Simulation summary

PET-OMat-S (machine-learned potential) run on ordered Mg0.5Zn0.5O (space group Cm) finished: volume = 12.3 Å³/atom
DFT (PBEsol) run on ordered CdS0.75Te0.25 (space group R-3m) finished: volume = 21.4 Å³/atom
r²SCAN0 run on lead(II) titanate (space group R3m) finished: calculated band gap = 4.61 eV
PET-MAD-S 1.6 (machine-learned potential) run on CdZnSe2 (space group P3m1), -0.5% biaxial strain in the (0001) plane finished: lowest optical phonon at the zone centre (negative if imaginary) = 43.23 cm⁻¹